Within LC-ωPBE-D3(BJ)/SMD//B3LYP-D4, the aqueous cleavage of the Si-C bond of SiF-CH2 at a corner of the cage Si4(CH2)6, whose other corners bear H (a cluster model of SiC) by acid hydrolysis with H3O⁺ (3 extra explicit H2O, [etchant] = 1 M, direct route, no adduct) (remark: this method missed its lab check; probably too high, as the hydronium must stay beside the bond) is found to have a Gibbs energy barrier at 25 °C (largest rise from the reactants or any minimum reached first) of 188.7 kJ/mol and a log10 of the Eyring rate per bond in s⁻¹ (25 °C, 1 mol/L of etchant) of -20.3. the aqueous-phase H3O⁺-promoted hydrolysis of the Si–O linkage in Si(OH)3-OH (3 additional explicit H₂O, etchant at 1 mol L⁻¹, alternative pathway (associative) rather than the lowest found) was studied in PBE0-D3(BJ)/SMD//B3LYP-D4 (remark: this method missed its lab check; probably too high, as the hydronium must stay beside the bond), where its Gibbs energy barrier at 25 °C (largest rise from the reactants or any minimum reached first) equals 72.3 kJ/mol.